Computed values

MoO2(CH3)Cl* + H* → MoO2Cl* + CH4* on Mo(110) by rev-vdW-DF2 (remark: this method missed its lab check; the saddle is only one stage's, and another may be higher; DFT didn't follow the whole path) -> activation barrier from reactants adsorbed at infinite separation 0.97 eV
CH3C(C)CC(CH3)CHO* + O* → CH3C(C)CC(CH3)CO* + OH* on Ru(10-11) by rev-vdW-DF2 (remark: this method missed its lab check; a lower path, on which other bonds change too, may exist) -> activation barrier from reactants adsorbed at infinite separation 1.46 eV